DFT results

Crystal & Symmetry & Functional & Remark & Result \\
\hline
Ag$_2$Al$_2$S$_2$TeSe & P1 & DFT-r2SCAN & - & mass density 4.635 g cm⁻³; ⟨d$_{NN}$⟩ 2.399 Å; lattice constant a 5.902 Å; unit cell dimension b 6.042 Å; lattice constant c 6.756 Å; mean distance d$_{avg}$ of the 4 nearest atoms from the Ag site 2.661 Å \\
Pt6InGe & I-42m & DFT (LDA) & doubtful: it includes the strain energy of another functional's geometry & enthalpy of formation -0.34 eV/atom \\